DFT results

Within RPBE//r2SCAN+rVV10, the etch step (*O)3Si(CH3) + HCl(g) → (*O)3SiCl + CH4(g) (HCl replacing CH3) on amorphous SiO2 with 4.1 Si-CH3 per nm² (at the Si that starts bonded to O at 1.61, O at 1.64, O at 1.66 and C at 1.84 Å, whose 1.84 Å bond breaks, 1.45 nm² cell) (remark: not checked against measurements; one patch of a glass that a learned potential made; one site of one small amorphous model) is found to have an adsorption energy of the pre-reaction complex (negative if exothermic) of -0.03 eV.
The reaction Si-H* + SiH3(NiPr2) → Si-SiH3* + HNiPr2 (ligand exchange on a hydrogen-ended surface) on silicon (111) surface with one Si–H bond per top-layer atom (in-plane supercell area of 1.15 nm²) was studied in r2SCAN+rVV10 (remark: not checked against measurements), where its energy of adsorption of the unreacted species (exothermic taken as negative) equals -0.41 eV, its reaction energy from separated reactants to separated products equals -0.03 eV, its reaction energy ΔE$_{r}$ before product desorption, referenced to the separated reactants equals -0.30 eV and its energy required to desorb the gaseous product equals 0.27 eV.
The reaction P(SiH3)3(g) + Cl* → P(SiH3)2* + SiH3Cl(g) (exchange with a surface group; the two bonds swap partners) at a surface Ge atom next to Si on Cl-covered Si(001)-2×1 (A = 2.36 nm² per surface cell) was studied in ωB97M-V//r2SCAN+rVV10 (remark: not checked against measurements), where its precursor-state adsorption energy before reaction (negative = bound) equals -0.39 eV, its reaction energy from separated reactants to separated products equals -0.42 eV and its energy of the adsorbed products relative to the separated reactants, before desorption equals -0.32 eV.
The reaction N-HfCl2(NH2)* + NH3 → N-HfCl(NH2)2* + HCl (co-reactant's ligand exchange; following N-H* + HfCl4 → N-HfCl3* + HCl and then N-HfCl3* + NH3 → N-HfCl2(NH2)* + HCl; the grafted Hf is bonded to one N and three NH2 of the surface) on (0001) surface of β-Si$_{3}$N$_{4}$ covered by 6.0 NH$_{2}$ and 6.0 NH per nm² (A = 1.50 nm² per surface cell) was studied in r2SCAN+rVV10 (remark: not checked against measurements), where its precursor-state adsorption energy before reaction (negative = bound) equals -0.47 eV, its reaction energy from separated reactants to separated products equals 1.32 eV, its energy of the adsorbed products relative to the separated reactants, before desorption equals -0.46 eV and its ΔE$_{des}$ of the gaseous product equals 1.78 eV.
Within rev-vdW-DF2//r2SCAN+rVV10, the reaction GeH3CH3(g) → GeH2CH3* + H* (dissociative adsorption) at two bonded surface atoms (bare Ge and bare Ge) on H-covered Ge(110) surface, apart from the reacting sites (A = 1.36 nm² per surface cell) (remark: not checked against measurements) is found to have a precursor-state adsorption energy before reaction (negative = bound) of -0.38 eV and a reaction energy ΔE, separated reactants → product of -1.32 eV.
The reaction AsH3(g) → AsH2* + H* (dissociative adsorption) at the two atoms of one dimer (bare Si and bare Si) on clean Si(001)-2×1 with one C atom at the nearest top-layer site of the same type, not bonded to the site (A = 2.36 nm² per surface cell) was studied in HSE06-D3(BJ)//r2SCAN+rVV10 (remark: not checked against measurements), where its precursor-state adsorption energy before reaction (negative = bound) equals -1.15 eV and its reaction energy ΔE, separated reactants → product equals -2.60 eV.
The reaction N-AlMe2* + NH3 → N-AlMe(NH2)* + CH4 (co-reactant's ligand exchange; following N-H* + AlMe3 → N-AlMe2* + CH4; the grafted Al is bonded to one N and one NH2 of the surface) on AlN(10$\bar{1}$0), outermost Al atoms each bonded to one NH$_{2}$, outermost N atoms each bonded to one H (A = 0.93 nm² per surface cell) was studied in HSE06-D3(BJ)//r2SCAN+rVV10 (remark: not checked against measurements), where its precursor-state adsorption energy before reaction (negative = bound) equals -0.38 eV, its reaction energy from separated reactants to separated products equals -0.41 eV, its energy of the separated products relative to the separated reactants, at the best site found equals -1.10 eV, its energy of the adsorbed products relative to the separated reactants, before desorption equals -0.63 eV and its ΔE$_{des}$ of the gaseous product equals 0.23 eV.
Within r2SCAN+rVV10, the reaction Ru(dmbd)(CO)3 → Ru(dmbd)(CO)2* + CO* (dissociative adsorption; dmbd = 2,3-dimethylbutadiene) on Pt(111), with a quarter layer of O in fcc hollows (2×2) (A = 1.07 nm² per surface cell) (remark: not checked against measurements) is found to have a precursor-state adsorption energy before reaction (negative = bound) of -1.73 eV and a reaction energy ΔE, separated reactants → product of -2.41 eV.